compound & symmetry & case & method & remark & result \\
\hline
VTaC & R3m & - & PBEsol & - & formation energy -0.5 eV/atom \\
RaP$_{2}$O$_{6}$ & P$\bar{3}$1m, #162 & fixed RaAs$_{2}$O$_{6}$ cell & HSE06+BSE & - & refractive index at 589 nm with excitons 1.880 \\
Bi$_{3}$Sr$_{6}$I$_{2}$Br & C2/m, #12 & - & HSE06 & - & density 5.076 g/cm³; mean distance to the nearest neighbour 3.359 Å; lattice constant a 8.496 Å; lattice constant b 14.71 Å; lattice constant c 8.281 Å; β of the conventional cell 110.0 ° \\
SiSn & Iba2 & - & LDA & - & density of states within about 0.2 eV of the Fermi level 0.198 states/eV per atom \\
niobium arsenide (Nb$_{3}$As) & Pm$\bar{3}$n, #223 & - & BEEF-vdW & - & lowest optical phonon at the zone centre (negative if imaginary) 134.9 cm⁻¹ \\
V4NiPd & Cmmm & - & PBEsol & - & formation energy -0.2 eV/atom \\
GeC & P42/mnm & - & r²SCAN+D3(BJ) & - & computed band gap 2.5 eV \\
ScCo$_{2}$Hf intermetallic & Fm$\bar{3}$m, #225 & - & PBEsol+DMFT & - & largest lasting moment of a d shell in the paramagnet 0.347 μB; largest instantaneous moment of a d shell 1.435 μB; mass enhancement of the quasiparticles 1.589 \\
Cs2LiScCl6 & Fm-3m & - & evGW@r²SCAN & - & computed band gap 8.7 eV \\
Cs$_{4}$Cu$_{3}$Ag intermetallic & Pmm2, #25 & - & SCAN+rVV10 & doubtful: it includes the strain energy of another functional's geometry & formation energy 0.3 eV/atom \\
GeIn$_{2}$S$_{2}$Te$_{2}$ & R3m, #160 & fixed SnIn$_{2}$S$_{2}$Te$_{2}$ cell & vdW-DF3-opt2 & - & density of states within about 0.2 eV of the Fermi level 0.277 states/eV per atom \\
Pd$_{3}$Nb$_{3}$Ti$_{3}$Zr$_{2}$Hf & Cmm2, #35 & - & PBEsol & - & volume 17 Å³/atom \\
ordered AlSe$_{0.5}$S$_{0.5}$ & Pmn2$_{1}$, #31 & - & PET-MAD-S 1.6 (machine-learned potential) & - & shear modulus (Hill average) 18.35 GPa; Young's modulus (Hill average) 47.09 GPa; Poisson's ratio (Hill average) 0.283; longitudinal speed of sound in a polycrystal 4.657 km/s; transverse speed of sound in a polycrystal 2.561 km/s; elastic Debye temperature 292.7 K \\
lithium lanthanum sulfide (LiLaS$_{2}$) & R3m, #160 & - & LDA+SOC & - & computed smallest direct gap 2.321 eV \\
Al$_{5}$N$_{2}$As$_{3}$ & Imm2, #44 & fixed Ga$_{5}$N$_{2}$As$_{3}$ cell & r2SCAN & - & density of states within about 0.2 eV of the Fermi level 0.036 states/eV per atom \\
cesium scandium cadmium bromide (CsScCdBr$_{6}$) & P312, #149 & - & MACE-MPA-0 (machine-learned potential) & - & elastic constant C44 4.36 GPa; Poisson's ratio (Hill average) 0.307; longitudinal speed of sound in a polycrystal 2.335 km/s; transverse speed of sound in a polycrystal 1.232 km/s; elastic Debye temperature 118.5 K \\
zirconium molybdenum boride (Zr$_{2}$MoB$_{6}$) & P6/mmm, #191 & - & HSE06 & - & density of states within about 0.2 eV of the Fermi level 0.309 states/eV per atom \\
AlGaInP$_{2}$As & Cm, #8 & - & r2SCAN & - & mean electronic relative permittivity 9.325; long-wavelength refractive index (mean over directions) 3.054 \\
K$_{2}$SCl$_{6}$ & Fm$\bar{3}$m, #225 & - & HLE17 & - & hole mass (harmonic mean over directions) 2.906 m_e \\
cadmium yttrium bismuth oxide (Cd$_{2}$YBiO$_{6}$) & R3, #146 & - & LDA & - & formation energy -2.0 eV/atom \\
ZnLaPt$_{2}$Al$_{2}$ intermetallic & P$\bar{3}$m1, #164 & fixed MgLaPt$_{2}$Al$_{2}$ cell & mBEEF & - & density of states within about 0.2 eV of the Fermi level 0.426 states/eV per atom \\
ordered Ta$_{0.5}$Nb$_{0.5}$Mo$_{4}$ & Cmmm, #65 & ε$_{biax}$ = +1% in the (001) plane & PBEsol & - & computed band gap 0.0 eV \\
sodium indium rhodium chloride (Na$_{2}$InRhCl$_{6}$) & R3, #146 & - & DD-r²SCANH & - & computed band gap 4.2 eV \\
Hf$_{4}$AsPTe$_{4}$ & C2/m, #12 & - & r2SCAN & doubtful: it includes the strain energy of another functional's geometry & energy of mixing from Hf2PTe2 and Hf2AsTe2 in the R-3m structure 0.744 meV/atom \\